Formula  Space group  System  Theory  Remark  Result  experimental value
SrAg2Zn  R3m  -  SevenNet-l3i5 (machine-learned potential)  -  Voigt–Reuss–Hill shear modulus 12.91 GPa; Young's modulus (Voigt–Reuss–Hill average) 35.30 GPa; elastic stiffness c11 78.49 GPa; elastic stiffness c12 49.48 GPa; elastic stiffness c13 28.31 GPa; elastic stiffness c33 51.06 GPa  -
Ba2Pt3PdZn4  P-4m2  neutral Zn vacancy (site 1 of 3), 30-atom cell  r2SCAN  -  average DOS within approximately ±0.4 eV of the Fermi level 0.279 states/eV per atom  -
BaMnP2S8  P-3  As_P, sublattice concentration 1/6  SOGGA  -  calculated largest eigenvalue gap in the neighborhood of the Fermi level 0.549 eV; calculated energy gap between occupied and unoccupied states 0.549 eV  -
Ti2Rh3Cu  P-3m1  neutral V_Cu, 36 atoms per supercell  HISS  -  average DOS within approximately ±0.4 eV of the Fermi level 0.223 states/eV per atom  -
ordered Cd0.5Zn0.5S0.75Te0.25  Pm  Al_Zn (next to 3 S and 1 Te), sublattice concentration 1/8  HSE06  doubtful: it includes the strain energy of another functional's geometry  ΔE_sub 0.96 eV  -
Na5H4F  R-3m  neutral V_H (site 2 of 2), 40 atoms per supercell  r2SCAN+rVV10  -  calculated largest eigenvalue gap in the neighborhood of the Fermi level 2.451 eV; calculated energy gap between occupied and unoccupied states 0.935 eV  -
ordered Si1.5Ge0.5C  P-4m2  neutral V_Ge, 48 atoms per supercell  LDA  doubtful  average DOS within approximately ±0.4 eV of the Fermi level 0.165 states/eV per atom  -
fergusonite YNbO4  C2/c  K_Y, sublattice concentration 1/4  r2SCAN  -  net spin magnetisation per cell 2 μ_B; highest spin moment of any atom 0.490 μ_B  -
VCo6Ge  P4/mmm  neutral Vac_V, 32 atoms per supercell  r2SCAN  doubtful  average DOS within approximately ±0.4 eV of the Fermi level 0.813 states/eV per atom; spin polarisation near the Fermi level -52.03 %; net spin magnetisation per cell 34.56 μ_B; highest spin moment of any atom 1.746 μ_B  -
Ca2Zn3Ge (010) surface  Pmc2_1  slab thickness = 7.7 Å  r2SCAN+SOC  doubtful: it includes the strain energy of another functional's geometry  specific surface energy 1.02 J/m²  -
Mg2TaN3 (110) surface  C2/c  slab thickness = 14.9 Å  HSE06  -  calculated band-gap energy 2.93 eV  -
tetragonal antiperovskite Li2HOCl  -  nanosheet, 5L  rVV10  -  cleaving energy 1.78 J/m²  -
LuTlS2  R-3m  -  r2SCAN  -  unit-cell parameter a 3.929 angstrom; lattice constant c 22.54 angstrom  a = 3.98, c = 22.59 Å (alpha-NaFeO2 type)
BaMg2 (10-10) surface  P6_3/mmc  slab thickness = 17.0 Å  LDA  doubtful: it includes the strain energy of another functional's geometry  specific surface energy 0.72 J/m²  -
Pt2Ag3  -  (110)-oriented film, t_film ≈ 9 Å, surface ∥ parent {210}_cubic  N12  -  electron work function 4.43 eV  -
ordered Rb0.2Na0.8I (110) surface  C2/m  slab thickness = 8.8 Å  HISS+SOC  -  CBM depth below vacuum 2.08 eV  -